According to r2SCAN meta-GGA, tetragonal Fe₂IrPt in I4/mmm has an absorption of a small sphere in water (400 to 700 nm) of 7.5 μm²/μm³ and an absorption of a small sphere in water (700 to 1350 nm) of 2.8 μm²/μm³. According to r2SCAN meta-GGA, rhombohedral ordered Y₂PSe₀.₇₅S₀.₂₅ in R-3m has a colour CIELAB (L*) of 45, a colour CIELAB (a*) of -8, a colour CIELAB (b*) of -19 and a colour CIELAB (C*) of 21. According to r2SCAN shifted to the HSE06 gap, trigonal KTb(SeO₄)₂ in P-3 has a refractive index at 589 nm (across c) of 1.64 and a refractive index at 589 nm (along c) of 1.67. At the r2SCAN+rVV10 level, monoclinic RbZnBrCl₂ in P2₁/m shows an energy above hull of 32 meV/atom, a cohesive energy of 2.99 eV/atom and a density of 3.28 g/cm³. At the r2SCAN meta-GGA level, monoclinic Cs₄Np₃Si₄O₁₇ in C2/m shows a net moment of 0.00 μB/atom. According to r2SCAN meta-GGA, monoclinic Pd₅Cu₂Au₄ in C2/m has a field gradient Vzz (Cu) of -0.62 ×10²¹ V/m², a field gradient's asymmetry (Cu) of 0.84, a quadrupole coupling size (Cu) of 3.31 MHz and a highest NQR line (Cu) of 1.84 MHz. According to r2SCAN meta-GGA, hexagonal Y₃PtAl₃Ge₂ in P-62m has a permittivity at 633 nm (ε1) of 8.8 and a permittivity at 633 nm (ε2) of 22. At the r2SCAN+rVV10 level, tetragonal LaInSb₂ in P4/mmm shows a states at the Fermi level of 0.51 per eV per atom. At the r2SCAN meta-GGA level, cubic NpIn₇ in Fm-3m shows a nearest neighbours (In–In) of 3.32 Å and a nearest neighbours (Np–In) of 3.32 Å. At the r2SCAN+rVV10 level, hexagonal La₃AgGeSe₇ in P6₃ shows a field gradient Vzz (Ag) of 15.2 ×10²¹ V/m², a field gradient's asymmetry (Ag) of 0.00, a field gradient Vzz (La) of -6.10 ×10²¹ V/m², a field gradient's asymmetry (La) of 0.86, a quadrupole coupling size (La) of 30.4 MHz and a highest NQR line (La) of 5.99 MHz. According to r2SCAN meta-GGA, triclinic EuRhF₆ in P-1 has an electron density of states mass of 13 m_e, an effective density of conduction states at 300 K of 1.1e+21 per cm³, a distance to the next conduction band of its spin of 2.31 eV, a distance to the conduction bottom of the other spin of 2.39 eV, a hole mass of 5.1 m_e and a hole density of states mass of 5.2 m_e. At the r2SCAN+rVV10 level, monoclinic C₃H₁₂Ga₂N₂Se₇ in P2₁ shows an electron mass (along b) of 1.1 m_e, an electron mass (at 22° from [101]) of 1.2 m_e and an electron mass (at 17° from [10−1]) of 27 m_e. According to r2SCAN+rVV10 shifted to the HSE06 gap, orthorhombic BaLaCuTe₃ in Cmcm has a refractive index at 589 nm (along a) of 3.23, a refractive index at 589 nm (along b) of 3.10 and a refractive index at 589 nm (along c) of 3.27. At the r2SCAN+rVV10 level, tetragonal ordered SrTe₀.₈S₀.₂ in I4/mmm shows a bulk modulus of 38 GPa. At the r2SCAN+rVV10 level, Au2BiSb in R-3m shows an elastic constant (C11) of 124 GPa, an elastic constant (C12) of 67.8 GPa, an elastic constant (C13) of 89.0 GPa, an elastic constant (C33) of 99.0 GPa, an elastic constant (C44) of 48.8 GPa and an elastic constant (C14) of 31.1 GPa. At the r2SCAN shifted to the HSE06 gap+SOC level, rhombohedral PbInSeI in R3m shows a refractive index at long wavelengths of 3.49, an electronic permittivity of 12.2, a refractive index at 589 nm of 3.91, a birefringence at long wavelengths of 0.228, a birefringence at 589 nm of 0.260 and an onset of direct absorption at 1 per μm of 0.98 eV.